ScAlN2 (space group Pmc2_1), Pm ordering, 67% unlike pairs by GGA-PBE -> density 3.357 g/cm³, mean distance to the nearest neighbour 1.948 Å
moly disulfide, two-dimensional (2D) nanosheet, εxx = +2%, other strain components zero, x ∥ shortest lattice vector by GFN1-xTB (tight binding) -> energy relative to the unstrained cell 3.165 meV/atom, uniaxial stress, positive in tension 1.589 N/m
1T-HfS2 (space group P-3m1), -1.5% biaxial strain in the (0001) plane by PBE+D3(BJ) -> lowest optical phonon at the zone centre (negative if imaginary) 158.5 cm⁻¹
MnSnN2 (space group C2/m), biaxial ε∥ = +1.6%, (010) plane by GGA-PBE -> volume 12 Å³ per atom
La2Ag3Au3Al4 (space group Amm2), in the La2Ag3Cu3Al4 lattice by GGA-PBE -> mean distance to the nearest neighbour 2.725 Å, mean distance from the Au site to its first shell of neighbours 2.728 Å
Pt5B (space group I4/mmm) by r²SCAN -> density of states within about 0.2 eV of the Fermi level 0.630 states/eV per atom
CoZnO2 (space group Cm) by GGA-PBEsol -> density 5.657 g/cm³, mean distance to the nearest neighbour 1.930 Å, lattice constant a 5.484 Å, lattice constant b 3.190 Å, lattice constant c 5.246 Å, β of the conventional cell 90.03 °
Co2PtNi9 (space group P4/mmm) by GGA-PBE -> magnetic moment 0.8 μB per atom
MoCo2Al (space group Fm-3m) by GGA-PBE (remark: doubtful: it includes the strain energy of another functional's geometry) -> formation energy -0.2 eV per atom
In4P2AsSb (space group Cm) by MACE-MPA-0 (machine-learned potential) -> lowest optical phonon at the zone centre (negative if imaginary) 44.86 cm⁻¹
chalcopyrite MgSiSb2 by GGA-PBEsol (remark: doubtful) -> mean electronic relative permittivity 13.33, long-wavelength refractive index (mean over directions) 3.651
θ-tantalum(III) nitride (space group P-6m2), +2.4% (0001) biaxial strain, out-of-plane dimension fixed by GGA-PBE (remark: without LO-TO splitting) -> highest zone-center phonon 482 cm⁻¹